DFT (PBEsol) gives ScIn3O6 in P-6m2, no. 187 (remark: without LO-TO splitting) a top optical phonon of 638 cm⁻¹.